Computed values

hexagonal Pt1 Sr1 Zn1 [P63/mmc, hexagonal] was studied in PET-OMat-S (machine-learned potential), where its formation energy equals -0.71 eV/atom. Within SevenNet-0 (machine-learned potential), rhombohedral Au1 Co1 Sn4 [R-3m, rhombohedral] is found to have a lowest optical phonon at the zone centre (negative if imaginary) of 40.98 cm⁻¹. tetragonal perovskite SrNbO3 [I4/mcm, tetragonal] was studied in PBEsol, where its density of states within about 0.4 eV of the Fermi level equals 0.273 states/eV per atom. Within r2SCAN, a neutral vacant Tc site in tetragonal Br4 Cs2 I2 Tc1 [I4/mmm, tetragonal] (36-atom cell, from the pure elements) (remark: doubtful: a missing or small moment may come from starting with too little spin, or none) is found to have a formation energy of 2.89 eV.